Cs–Tl pair (neutral atoms, isolated), lowest electronic state found, relative to the separate atoms
functional: scalar-relativistic MP2
remark: not checked against measurements
interatomic potential at 0.45 Å: 6563.9 eV
interatomic potential at 0.5 Å: 4777.4 eV
interatomic potential at 0.6 Å: 2680.2 eV
interatomic potential at 0.7 Å: 1563.4 eV
interatomic potential at 0.8 Å: 962.0 eV
interatomic potential at 0.9 Å: 607.0 eV

an isolated pair of neutral Ne and Kr atoms, lowest electronic state found, relative to the separate atoms
functional: scalar-relativistic Hartree-Fock
remark: the same calculation in r2SCAN missed its lab check on noble gases' repulsion below 80 eV
interatomic potential at 1 Å: 65.61 eV
interatomic potential at 1.1 Å: 45.35 eV
interatomic potential at 1.2 Å: 32.76 eV
interatomic potential at 1.3 Å: 24.27 eV
interatomic potential at 1.4 Å: 18.04 eV
interatomic potential at 1.5 Å: 13.27 eV

As–Ag pair (neutral atoms, isolated), lowest electronic state found, relative to the separate atoms
functional: scalar-relativistic CCSD(T)
remark: not checked against measurements
interatomic potential at 1.4 Å: 26.04 eV
interatomic potential at 1.5 Å: 16.02 eV
interatomic potential at 1.6 Å: 9.572 eV
interatomic potential at 1.8 Å: 2.676 eV
interatomic potential at 2 Å: -0.169 eV
interatomic potential at 2.2 Å: -1.226 eV

an isolated pair of neutral Ne and Y atoms, lowest electronic state found, relative to the separate atoms
functional: scalar-relativistic Hartree-Fock
remark: not checked against measurements
interatomic potential at 3 Å: 0.209 eV
interatomic potential at 3.25 Å: 0.139 eV

Li–Ca pair (neutral atoms, isolated), lowest electronic state found, relative to the separate atoms
functional: scalar-relativistic CCSD(T)
remark: not checked against measurements
interatomic potential at 0.3 Å: 673.5 eV
interatomic potential at 0.35 Å: 471.8 eV
interatomic potential at 0.4 Å: 339.3 eV
interatomic potential at 0.45 Å: 250.8 eV
interatomic potential at 0.5 Å: 190.8 eV
interatomic potential at 0.6 Å: 119.7 eV

S–W pair (neutral atoms, isolated), lowest electronic state found, relative to the separate atoms
functional: scalar-relativistic MP2
remark: not checked against measurements; lacks spin-orbit coupling, which matters here
interatomic potential at 0.9 Å: 197.8 eV
interatomic potential at 1 Å: 122.4 eV
interatomic potential at 1.1 Å: 76.95 eV
interatomic potential at 1.2 Å: 48.76 eV
interatomic potential at 1.3 Å: 29.18 eV
interatomic potential at 1.4 Å: 16.00 eV

He–Sn pair (neutral atoms, isolated), lowest electronic state found, relative to the separate atoms
functional: scalar-relativistic MP2
remark: not checked against measurements
interatomic potential at 2.4 Å: 0.095 eV
interatomic potential at 2.6 Å: 0.033 eV

B–Cd pair (neutral atoms, isolated), lowest electronic state found, relative to the separate atoms
functional: scalar-relativistic ωB97M-V
remark: not checked against measurements
interatomic potential at 1.5 Å: 5.501 eV
interatomic potential at 1.6 Å: 3.553 eV
interatomic potential at 1.8 Å: 1.292 eV
interatomic potential at 2 Å: 0.278 eV
interatomic potential at 2.2 Å: -0.121 eV

O–W pair (neutral atoms, isolated), lowest electronic state found, relative to the separate atoms
functional: scalar-relativistic Hartree-Fock
remark: not checked against measurements; lacks spin-orbit coupling, which matters here
interatomic potential at 0.8 Å: 148.8 eV
interatomic potential at 0.9 Å: 84.51 eV
interatomic potential at 1 Å: 48.01 eV
interatomic potential at 1.1 Å: 26.30 eV
interatomic potential at 1.2 Å: 13.28 eV
interatomic potential at 1.3 Å: 5.512 eV

Y–Hg pair (neutral atoms, isolated), lowest electronic state found, relative to the separate atoms
functional: scalar-relativistic ωB97M-V
remark: not checked against measurements
interatomic potential at 2.4 Å: 1.256 eV
interatomic potential at 2.6 Å: 0.462 eV
interatomic potential at 2.8 Å: 0.091 eV
interatomic potential at 3 Å: -0.070 eV

an isolated pair of neutral C and Sc atoms, lowest electronic state found, relative to the separate atoms
functional: scalar-relativistic Hartree-Fock
remark: not checked against measurements
interatomic potential at 0.1 Å: 9332.3 eV
interatomic potential at 0.125 Å: 6561.8 eV
interatomic potential at 0.15 Å: 4851.2 eV
interatomic potential at 0.2 Å: 2879.4 eV
interatomic potential at 0.25 Å: 1817.0 eV
interatomic potential at 0.3 Å: 1203.0 eV

an isolated pair of neutral Mg and Ar atoms, lowest electronic state found, relative to the separate atoms
functional: scalar-relativistic LDA
remark: not checked against measurements
interatomic potential at 0.4 Å: 1047.8 eV
interatomic potential at 0.45 Å: 778.9 eV
interatomic potential at 0.5 Å: 575.0 eV
interatomic potential at 0.6 Å: 329.1 eV
interatomic potential at 0.7 Å: 202.5 eV
interatomic potential at 0.8 Å: 133.2 eV

Mn–Hg pair (neutral atoms, isolated), lowest electronic state found, relative to the separate atoms
functional: scalar-relativistic PBE0
remark: not checked against measurements
interatomic potential at 0.3 Å: 10965.8 eV
interatomic potential at 0.35 Å: 7264.7 eV
interatomic potential at 0.4 Å: 4937.7 eV
interatomic potential at 0.45 Å: 3475.8 eV
interatomic potential at 0.5 Å: 2516.0 eV
interatomic potential at 0.6 Å: 1369.7 eV

Ta–Bi pair (neutral atoms, isolated), lowest electronic state found, relative to the separate atoms
functional: scalar-relativistic ωB97M-V
remark: not checked against measurements; lacks spin-orbit coupling, which matters here
interatomic potential at 2 Å: 3.449 eV
interatomic potential at 2.2 Å: -0.309 eV
interatomic potential at 2.4 Å: -1.584 eV

an isolated pair of neutral Ga and Ru atoms, lowest electronic state found, relative to the separate atoms
functional: scalar-relativistic r2SCAN
remark: not checked against measurements
interatomic potential at 2.2 Å: -2.256 eV

an isolated pair of neutral O and Tc atoms, lowest electronic state found, relative to the separate atoms
functional: scalar-relativistic r2SCAN
remark: not checked against measurements; r2SCAN's free Tc atom has a configuration that isn't the lowest in CCSD(T)
interatomic potential at 1.4 Å: -2.456 eV
interatomic potential at 1.5 Å: -4.279 eV